{"compound": "gallium mononitride (GaN)", "system": "hydrogen at an interstitial site paired with a manganese substitutional on gallium, q = 0, C3v", "method": "r²SCAN", "d(H–N) at the defect [Å]": 1.018, "total magnetic moment (spin contribution) [μB]": 5}
{"compound": "beta-trisilicon tetranitride", "system": "hydrogen at an interstitial site paired with a germanium substitutional on silicon, defect charge -1, Cs point symmetry", "method": "RPBE at r²SCAN's lattice", "d(H–N) at the defect [Å]": 1.016, "d(H···N) from the defect H to the closest acceptor it faces [Å]": 2.24}
{"compound": "h-BN", "space_group": "P63/mmc", "system": "vacancy of B next to interstitial H, at the measured lattice, charge 0, Cs symmetry", "method": "GGA-PBEsol", "d(H–N) at the defect [Å]": 1.039, "d(H···N) from the defect H to the closest acceptor it faces [Å]": 1.947}
{"compound": "zinc-blende ZnSe", "space_group": "F-43m", "system": "N on Se's site next to interstitial H, charge 0, C3v symmetry", "method": "HSE06 at r²SCAN's lattice", "bond length r(H–N) at the defect centre (64-site cell, one-point Brillouin-zone sampling) [Å]": 1.020}
{"compound": "aluminium nitride (AlN)", "system": "hydrogen at an interstitial site paired with a lithium substitutional on aluminum, net charge 0, Cs with pseudo-C3v symmetry", "method": "PBEsol at r²SCAN's lattice", "d(H–N) at the defect [Å]": 1.027, "d(H···N) from the defect H to the closest acceptor it faces [Å]": 2.533, "d(Li–H) at the defect [Å]": 1.824}
{"compound": "orthorhombic disilicon dinitride oxide (Si2N2O)", "space_group": "Cmc2_1, no. 36", "system": "hydrogen at an interstitial site paired with an aluminum substitutional on silicon, C1 geometry, q = 0", "method": "HSE06 at r²SCAN's lattice", "d(H–N) at the defect [Å]": 1.029, "d(H···O) from the defect H to the closest acceptor it faces [Å]": 2.417}